Simulation summary

With r2SCAN+rVV10, we obtain for Ga,P co-doped antipolar orthorhombic Pbca Hf0.5Zr0.5O2 with 9.38% Ga and 9.38% P on the cation sites (stress-free, one quasi-random Hf13Zr13Ga3P3O64 cell) an effective coordination number (ECN) of P of 3.9, a d_mean(P), bond length of 1.565 Å, an effective coordination number (ECN) of O of 2.8 and a d_mean(O), bond length of 2.005 Å.